Computed values

r2SCAN+rVV10 run on Pca2₁ HfO2 with 12.5% Sc on cation sites, compensated by vacancies on 3.12% of O sites, (111) film, in-plane biaxial strain +2%, a single quasi-random Hf28Sc4O62 configuration, best (lowest) unconstrained path found for reversing P in 32 f.u. finished: average volume per cation in the transition-state structure = 33.74 Å³, calculated band gap (at the transition state) = 4.19 eV
LAK on r2SCAN geometries run on amorphous InGaZnO_x (In/Ga/Zn molar ratio 3/2/1), In atom (bonded to 6 O at 2.07 to 2.43 Å), pristine structure from quench run 8 (remark: such values missed their lab check, which had only other elements; a learned potential made the glass) finished: QCC C_Q for In-115 = 188 MHz
r2SCAN ΔSCF on r2SCAN+rVV10 geometries run on bare Cu(111), C atom (bonded to 3 H and As; one of 3 alike) of intact adsorbed AsMe3, coverage 1.14 per nm² (remark: its lab check passed, but had no case like this; the hole is probably overscreened in this small cell) finished: C 1s core-level binding energy relative to E_F (calibrated against one experimental peak) = 284.74 eV
optB86b-vdW on r2SCAN geometries run on IrAl (Pm-3m), La diffusion via vacancies, substitutional on the Al site, paired with V_Al (remark: the same calculation in r2SCAN missed its lab check; an upper bound) finished: Q at fixed vacancy concentration = 1.75 eV
PBE0-D3(BJ)//ωB97X-D3(BJ) run on gas-phase ion-pair formation e⁻ + In(NH2)(NHtBu)2 → In(NH2)(NHtBu)⁻ + NHtBu⁺ (rearranged) + e⁻ (remark: not checked against measurements) finished: thermochemical threshold E_th(0 K) = 5.80 eV
HSE06 ΔSCF on r2SCAN+rVV10 geometries run on α-cristobalite SiO2 (101) with silanol number α_OH = 4.9 nm⁻² (single silanols), N atom (in C16H41N4Nb; bonded to H, 2 C and Nb; donating an H bond to O; N-C 1.49 Å, N-Nb 2.38 Å) of reacted Nb(NtBu)(NEt2)3 (turned into C16H41N4Nb (with H2 from the slab, on O)), surface concentration Γ = 0.61 nm⁻² (remark: not checked against measurements; other products may be lower) finished: core-level N 1s binding-energy shift (relative to N bonded to 2 C and Nb in gaseous Nb(NtBu)(NEt2)3, a mean over 3 such atoms) = 2.93 eV
r2SCAN + T-matrix run on ZnTe, Sb atom occupying a Zn lattice site (SbZn), charge state +1 (remark: not checked against measurements; the defect's scattering is probably a little low; a charged defect's resonance can depend on the cell's size) finished: lowest phonon resonance frequency (sharp or broad resonance) in the scattering phase shifts = 1.0 THz
RPBE//r2SCAN+rVV10 run on otherwise H-covered diamond(111), reaction B(CH3)3(g) → B(CH3)2* + CH3* (dissociative adsorption) at two neighbouring top atoms (bare C and bare C), 0.88 nm² cell (remark: not checked against measurements; a structure isn't fully relaxed; its electronic state is in doubt) finished: energy of adsorption before reaction, with negative values for bound states = 0.76 eV, reaction energy from separated reactants to product = -0.76 eV
PBEsol on HSE06 geometries run on monoclinic HfO2(001)/amorphous SiO2 stack, O vacancy with added N (charge +2; spin moment 1 μB; 0.3 Å into the amorphous SiO2 from the interface; nearest its centre are N at 0.0 Å, O at 1.4 Å and Si at 1.8 Å) in a stack (remark: atoms' shifts narrowly missed their lab check; one small model of the interface; includes a wider rearrangement of the stack; atoms move off their sites) finished: defect-induced initial-state O 1s core-level shift for one atom 3.5 Å from the defect center = 0.83 eV, defect-induced initial-state Si 2p core-level shift for one atom 3.6 Å from the defect center = 0.55 eV, defect-induced initial-state Hf 4f core-level shift for one atom 3.6 Å from the defect center = 0.34 eV, defect-induced initial-state Hf 4f core-level shift for one atom 3.7 Å from the defect center = 0.72 eV
harmonic transition-state theory on rev-vdW-DF2 run on Al(CH3CH(CH2)CH3)3Br* → Al(CH3CH(CH2)CH3)3* + Br* on the Al-terminated D0₂₃ ZrAl3(110) surface (remark: this method missed its lab check on barriers; no saddle was found on the path; a reactant or product has no intact minimum) finished: log10 of the forward rate coefficient in s⁻¹ at 200 °C = 12.1, log10 of the forward rate coefficient in s⁻¹ at 300 °C = 12.6, log10 of the forward rate coefficient in s⁻¹ at 400 °C = 12.9
r2SCAN meta-GGA run on ZrO2 in the tetragonal P42/nmc phase with 6.25% scandium and 3.12% tungsten substitution on the cation sublattice, unstressed, disorder represented by a single Zr29Sc2WO64 quasirandom cell (remark: the same calculation in r2SCAN+rVV10 missed its lab check) finished: total energy relative to the ferroelectric orthorhombic phase (Pca21) = 24.6 meV per formula unit
r2SCAN on r2SCAN+rVV10 geometries run on bare monoclinic HfO2(-111), Ta atom (in F4Ta; bonded to 4 F, and to 3 O of the surface) of reacted TaF5 (split into F4Ta (on Hf and O) and F (on Hf)), coverage 0.76 per nm² (remark: other products may be lower) finished: Q_Bader of Ta (ground state) = 3.02 e, QTAIM charge of Ta in the presence of the core hole, including the hole's charge = 2.94 e, adsorbate's uptake of Bader electrons in response to core ionisation (overstates the charge transfer) = 0.64
r2SCAN meta-GGA run on Mo3Si (Pm-3n), Rh diffusion via vacancies, substitutional on the Mo site, paired with V_Mo finished: Bader charge on Rh in the most stable configuration = -0.61 e, magnetic moment of Rh in the lowest-energy state = 0 Bohr magnetons, relaxation volume Ω_rel of the lowest-energy state = -7.6 Å³, nearest rhodium-silicon separation in the lowest-energy state = 2.54 angstrom, nearest rhodium-molybdenum separation in the lowest-energy state = 2.62 angstrom
transition-state theory on RPBE//r2SCAN+rVV10 run on Si0.5Ge0.5 (001) 2x1, clean, fully strained to Si, in-plane strain −2.0%, reaction Si2H6(g) → Si2H5* + H* (dissociative adsorption; Si2H5 goes to the Ge atom and H to the Si atom) at the two atoms of one dimer (bare Si and bare Ge), 2.36 nm² supercell (remark: r2SCAN+rVV10 missed its lab check on barriers; one random arrangement of the alloy) finished: log10 of the rate in s⁻¹ per unoccupied site for gas-phase reactant at 1 Torr crossing the barrier at 400 °C = -1.8, log10 of the rate in s⁻¹ per unoccupied site for gas-phase reactant at 1 Torr crossing the barrier at 600 °C = -0.9, log10 of the rate in s⁻¹ per unoccupied site for gas-phase reactant at 1 Torr crossing the barrier at 800 °C = -0.3, log10 of the rate in s⁻¹ per unoccupied site for gas-phase reactant at 1 Torr crossing the barrier at 1000 °C = 0.1
r2SCAN meta-GGA run on amorphous InGaZnO_x (In/Ga/Zn molar ratio 2/3/1), O atom (bonded to 1 In, 1 Ga and 2 Zn; to 1 In, 1 Ga and 1 Zn without the defect; 3.99 Å from the defect) at interstitial H (charge -1; as a hydroxyl; nearest metals Zn at 2.3 Å, Ga at 2.5 Å, In at 2.7 Å, In at 3.0 Å and Ga at 3.1 Å) (remark: not checked against measurements; a learned potential made the glass; it may ionize in a larger cell; metals trap two of the electrons, and in HSE06 such forms are almost never as stable as charge +1; includes a lasting rearrangement of the glass; without the cell's charged background, about 0.2 eV higher per unit of positive charge; with the core hole its sign may differ) finished: initial-state O 1s core-level shift (CLS) from the mean O binding energy in the defect-free film = 0.16 eV, initial-state O 1s core-level shift (CLS) from the same atom's binding energy in the pristine structure = 0.13 eV
rev-vdW-DF2 with HSE06 band edges run on luzonite-type Ga3AlAs4, Se atom occupying an As lattice site (SeAs), ordered structure, atoms exchanged with the bulk elements (remark: not checked against measurements) finished: defect formation energy at mid-gap = -0.12 eV, energetically most favorable charge state, Fermi level halfway between VBM and CBM = 1 e